DFT results

## aminated monoclinic HfO2(001), with 3.8 bridging NH2 and 3.8 bridging OH per nm², etch step *Hf + *NH2 + HCl(g) → *Hf-Cl + NH3(g) (HCl turning NH2 into NH3), periodic surface cell, 1.06 nm² in area
RPBE//r2SCAN+rVV10 results
remark: not checked against measurements; a better way to the gas may need less; no saddle was found; the barrier from the intact adsorbed state is unknown; the surface is metastable, as it has a lower form
maximum energy climb along the path through desorption, from any state to a later one: 0.28 eV

## amorphous Si3N4 surface with 4.3 NH2 nm⁻² and 4.3 NH nm⁻², bis(ethylcyclopentadienyl)ruthenium adsorbed on a full inhibitor layer of butanoic acid (bound by nPrCOOH + NH2* → C4H7O2* + NH3; 4.3 per nm²), 1.16 nm² of surface per supercell
transition-state theory on optB88-vdW//r2SCAN+rVV10 results
remark: not checked against measurements; one patch of a glass that a learned potential made; the slab has a lower form; with estimated vibrations
k_B T² d ln k_des/dT for molecular desorption at 250 °C: 0.96 eV
lg(k_des/s⁻¹), molecular desorption, T = 150 °C: 6.8
lg(k_des/s⁻¹), molecular desorption, T = 250 °C: 9.0
lg(k_des/s⁻¹), molecular desorption, T = 350 °C: 10.5